{"compound": "wurtzite zinc monoxide", "system": "(Si_Zn + H_i) complex, overall spin moment 1 μB when the defect charge is +2, 0 μB when it is +1", "method": "DFT (r2SCAN)", "remark": "one charge is never the lowest (negative U); the pair isn't bound at some charges; such barriers missed their lab check, and real ones can be far lower", "height of the crossing point above the initial-state minimum in the configuration coordinate diagram, electron capture at q = +2 [eV]": 0.01, "classical barrier to hole trapping by the defect in charge state +1, from configuration-coordinate curves [eV]": 0.18}
{"compound": "α-quartz silicon(IV) oxide", "system": "(C_O + P_Si) complex, overall spin moment 2 μB when the defect charge is +1, 1 μB when it is 0", "method": "hybrid DFT (HSE06)", "remark": "from an extrapolated curve; such barriers missed their lab check, and real ones can be far lower", "height of the crossing point above the initial-state minimum in the configuration coordinate diagram, electron capture at q = +1 [eV]": 1.82}
{"compound": "diamond cubic elemental silicon", "space_group": "Fd-3m, no. 227", "system": "(Pt_Si + Li_i) complex, overall spin moment 0 μB when the defect charge is +1, 1 μB when it is 0", "method": "DFT (r2SCAN)", "remark": "the spin is unsure; from an extrapolated curve; such barriers missed their lab check, and real ones can be far lower", "height of the crossing point above the initial-state minimum in the configuration coordinate diagram, electron capture at q = +1 [eV]": 0.54, "classical barrier to hole trapping by the defect in charge state 0, from configuration-coordinate curves [eV]": 0.19}
{"compound": "rocksalt magnesium monoxide", "system": "Pd_Mg, overall spin moment 2 μB when the defect charge is 0, 1 μB when it is -1", "method": "hybrid DFT (HSE06)", "remark": "from an extrapolated curve; such barriers missed their lab check, and real ones can be far lower", "height of the crossing point above the initial-state minimum in the configuration coordinate diagram, electron capture at q = 0 [eV]": 0.16}
{"compound": "zincblende gallium monophosphide", "space_group": "F-43m, no. 216", "system": "Ga_P, overall spin moment 2 μB when the defect charge is 0, 1 μB when it is -1", "method": "hybrid DFT (HSE06)", "remark": "the spin is unsure; the carrier changes its orbital on the way; from an extrapolated curve; such barriers missed their lab check, and real ones can be far lower", "height of the crossing point above the initial-state minimum in the configuration coordinate diagram, electron capture at q = 0 [eV]": 0.87, "classical barrier to hole trapping by the defect in charge state -1, from configuration-coordinate curves [eV]": 0.44}
{"compound": "wurtzite aluminium nitride", "system": "Fe_Al, overall spin moment 5 μB when the defect charge is 0, 4 μB when it is -1", "method": "hybrid DFT (HSE06)", "remark": "such barriers missed their lab check, and real ones can be far lower", "height of the crossing point above the initial-state minimum in the configuration coordinate diagram, electron capture at q = 0 [eV]": 1.00, "non-radiative electron-capture barrier by Marcus theory, starting from charge state 0 [eV]": 0.88}
{"compound": "monoclinic ZrO2", "space_group": "P21/c", "system": "interstitial O, net spin 0 μB at charge 0 and 1 μB at charge -1", "method": "HISS", "remark": "a lower electronic state was found; one charge is never the lowest (negative U); one vibration describes it poorly; the host also self-traps holes; such barriers missed their lab check, and real ones can be far lower", "classical barrier to hole trapping by the defect in charge state -1, from configuration-coordinate curves [eV]": 0.00}
{"compound": "4H-carborundum", "space_group": "P6_3mc, no. 186", "system": "(Mg_Si + H_i) complex, Si_k site, net magnetic moment 1 μB when the charge is 0 and 0 μB when it is -1", "method": "hybrid DFT (HSE06)", "remark": "from an extrapolated curve; such barriers missed their lab check, and real ones can be far lower", "classical barrier to hole trapping by the defect in charge state -1, from configuration-coordinate curves [eV]": 0.16}
{"compound": "beta-Ga2O3", "space_group": "C2/m", "system": "S on O's site next to a vacancy of Ga, on the Ga site with 4 O neighbours at a mean 1.84 Å and the O site with 3 Ga neighbours at a mean 1.91 Å, net spin 1 μB at charge -2 and 0 μB at charge -3", "method": "DFT (r2SCAN)", "remark": "one charge is never the lowest (negative U); such barriers missed their lab check, and real ones can be far lower", "height of the crossing point above the initial-state minimum in the configuration coordinate diagram, electron capture at q = -2 [eV]": 0.00, "non-radiative electron-capture barrier by Marcus theory, starting from charge state -2 [eV]": 0.00}
{"compound": "ferroelectric orthorhombic hafnium(IV) oxide", "system": "C_O, O site, CN = 4 (Hf), d_avg = 2.18 Å, M = 0 μB (q = +2), 1 μB (q = +1), metastable at q = +2", "method": "HISS", "remark": "from an extrapolated curve; such barriers missed their lab check, and real ones can be far lower", "height of the crossing point above the initial-state minimum in the configuration coordinate diagram, electron capture at q = +2 [eV]": 0.92}
{"compound": "β-trisilicon tetranitride", "space_group": "P6_3/m, no. 176", "system": "(C_Si + Ti_Si) complex, total magnetic moment 1 μB for q = -1 and 0 μB for q = -2, metastable configuration at q = -2", "method": "DFT (r2SCAN)", "remark": "it has rearranged away from the named sites; a lower electronic state was found; one vibration describes it poorly; such barriers missed their lab check, and real ones can be far lower", "height of the crossing point above the initial-state minimum in the configuration coordinate diagram, electron capture at q = -1 [eV]": 0.00, "non-radiative electron-capture barrier by Marcus theory, starting from charge state -1 [eV]": 0.00, "Marcus barrier for hole capture in charge state -2 [eV]": 0.75}
{"compound": "ZB gallium monoarsenide", "system": "As_i, total magnetic moment 0 μB for q = +1 and 1 μB for q = 0, metastable configuration at q = 0", "method": "HISS", "remark": "one vibration describes it poorly; such barriers missed their lab check, and real ones can be far lower", "height of the crossing point above the initial-state minimum in the configuration coordinate diagram, electron capture at q = +1 [eV]": 0.06}
{"compound": "fluorite calcium difluoride", "system": "La_Ca, overall spin moment 0 μB when the defect charge is -1, 1 μB when it is -2", "method": "DD-r2SCAN", "remark": "such barriers missed their lab check, and real ones can be far lower", "height of the crossing point above the initial-state minimum in the configuration coordinate diagram, electron capture at q = -1 [eV]": 0.00, "non-radiative electron-capture barrier by Marcus theory, starting from charge state -1 [eV]": 0.00}
{"compound": "anatase titanium(IV) oxide", "space_group": "I4_1/amd, no. 141", "system": "N_O, overall spin moment 0 μB when the defect charge is +7, 1 μB when it is +6", "method": "hybrid DFT (HSE06)", "remark": "it has rearranged away from the named sites; the same atoms are lower as another defect; one charge is never the lowest (negative U); an unsure charge correction; one vibration describes it poorly; the host also self-traps holes; such barriers missed their lab check, and real ones can be far lower", "classical barrier to hole trapping by the defect in charge state +6, from configuration-coordinate curves [eV]": 0.00}
{"compound": "c-diindium trioxide", "system": "Mg_In, In site, CN = 6 (O), d_avg = 2.19 Å, M = 1 μB (q = 0), 0 μB (q = -1), metastable at q = -1", "method": "hybrid DFT (HSE06)", "remark": "the same atoms are lower as another defect; such barriers missed their lab check, and real ones can be far lower", "height of the crossing point above the initial-state minimum in the configuration coordinate diagram, electron capture at q = 0 [eV]": 0.02}
{"compound": "ZrSiO4 (zirconium(IV) silicate)", "space_group": "I4_1/amd, no. 141", "system": "Al_Si, overall spin moment 2 μB when the defect charge is +1, 1 μB when it is 0", "method": "DD-r2SCAN", "remark": "the same atoms are lower as another defect; the carrier changes its orbital on the way; from an extrapolated curve; such barriers missed their lab check, and real ones can be far lower", "classical barrier to hole trapping by the defect in charge state 0, from configuration-coordinate curves [eV]": 0.02, "Marcus barrier for hole capture in charge state 0 [eV]": 0.02}
{"compound": "quartz-type germanium(IV) oxide", "system": "Y_Ge, overall spin moment 2 μB when the defect charge is +1, 1 μB when it is 0", "method": "HISS", "remark": "it has rearranged away from the named sites; the same atoms are lower as another defect; the spin is unsure; a real capture probably passes through an excited state; one vibration describes it poorly; from an extrapolated curve; such barriers missed their lab check, and real ones can be far lower", "classical barrier to hole trapping by the defect in charge state 0, from configuration-coordinate curves [eV]": 0.04}
{"compound": "zincblende indium monophosphide", "system": "Rh_In, overall spin moment 1 μB when the defect charge is +1, 2 μB when it is 0", "method": "DD-r2SCAN", "remark": "the spin is unsure; from an extrapolated curve; such barriers missed their lab check, and real ones can be far lower", "height of the crossing point above the initial-state minimum in the configuration coordinate diagram, electron capture at q = +1 [eV]": 0.74, "classical barrier to hole trapping by the defect in charge state 0, from configuration-coordinate curves [eV]": 0.26}
{"compound": "α-aluminum(III) oxide", "system": "W_Al, overall spin moment 1 μB when the defect charge is -2, 0 μB when it is -3", "method": "DD-r2SCAN", "remark": "one charge is never the lowest (negative U); one vibration describes it poorly; a lower state was found; such barriers missed their lab check, and real ones can be far lower", "height of the crossing point above the initial-state minimum in the configuration coordinate diagram, electron capture at q = -2 [eV]": 0.03, "non-radiative electron-capture barrier by Marcus theory, starting from charge state -2 [eV]": 0.02}
{"compound": "alpha-beryllium monoxide", "system": "B_Be, total magnetic moment 0 μB for q = -3 and 1 μB for q = -4, metastable configuration at q = -3", "method": "HISS", "remark": "the same atoms are lower as another defect; an unsure charge correction; such barriers missed their lab check, and real ones can be far lower", "height of the crossing point above the initial-state minimum in the configuration coordinate diagram, electron capture at q = -3 [eV]": 0.01, "non-radiative electron-capture barrier by Marcus theory, starting from charge state -3 [eV]": 0.00}
{"compound": "wurtzite gallium mononitride", "system": "(Li_Ga + F_i) complex, overall spin moment 1 μB when the defect charge is 0, 0 μB when it is -1", "method": "DD-r2SCAN", "remark": "the same atoms are lower as another defect; such barriers missed their lab check, and real ones can be far lower", "height of the crossing point above the initial-state minimum in the configuration coordinate diagram, electron capture at q = 0 [eV]": 0.83, "non-radiative electron-capture barrier by Marcus theory, starting from charge state 0 [eV]": 0.84, "Marcus barrier for hole capture in charge state -1 [eV]": 0.10}
{"compound": "rutile tin(IV) oxide", "space_group": "P4_2/mnm, no. 136", "system": "V_O, overall spin moment 1 μB when the defect charge is +1, 0 μB when it is 0", "method": "hybrid DFT (HSE06)", "remark": "such barriers missed their lab check, and real ones can be far lower", "classical barrier to hole trapping by the defect in charge state 0, from configuration-coordinate curves [eV]": 0.58}
{"compound": "A-lanthanum sesquioxide", "system": "C_La, overall spin moment 1 μB when the defect charge is -4, 0 μB when it is -5", "method": "HISS", "remark": "the same atoms are lower as another defect; an unsure charge correction; such barriers missed their lab check, and real ones can be far lower", "height of the crossing point above the initial-state minimum in the configuration coordinate diagram, electron capture at q = -4 [eV]": 0.02, "non-radiative electron-capture barrier by Marcus theory, starting from charge state -4 [eV]": 0.01}
{"compound": "2H-WS2", "space_group": "P63/mmc", "system": "Ti on W's site, net spin 0 μB at charge 0 and 1 μB at charge -1", "method": "HISS", "remark": "such barriers missed their lab check, and real ones can be far lower", "classical barrier to hole trapping by the defect in charge state -1, from configuration-coordinate curves [eV]": 0.37, "Marcus barrier for hole capture in charge state -1 [eV]": 0.25}
{"compound": "HfZrO4", "space_group": "Pc", "system": "Ag on Hf's site, net spin 1 μB at charge 0 and 0 μB at charge -1", "method": "HISS", "remark": "the host also self-traps holes; from an extrapolated curve; such barriers missed their lab check, and real ones can be far lower", "classical barrier to hole trapping by the defect in charge state -1, from configuration-coordinate curves [eV]": 0.07}
{"compound": "hafnon (hafnium(IV) silicate)", "system": "N_O, overall spin moment 1 μB when the defect charge is +4, 2 μB when it is +3", "method": "hybrid DFT (HSE06)", "remark": "it has rearranged away from the named sites; the same atoms are lower as another defect; one charge is never the lowest (negative U); the spin is unsure; one vibration describes it poorly; such barriers missed their lab check, and real ones can be far lower", "classical barrier to hole trapping by the defect in charge state +3, from configuration-coordinate curves [eV]": 0.83}
{"compound": "cubic Y2O3", "space_group": "Ia-3", "system": "vacancy of Y, on the Y site with 6 O neighbours at a mean 2.28 Å, net spin 1 μB at charge -2 and 0 μB at charge -3", "method": "HISS", "remark": "one charge is never the lowest (negative U); such barriers missed their lab check, and real ones can be far lower", "height of the crossing point above the initial-state minimum in the configuration coordinate diagram, electron capture at q = -2 [eV]": 1.36, "non-radiative electron-capture barrier by Marcus theory, starting from charge state -2 [eV]": 1.32}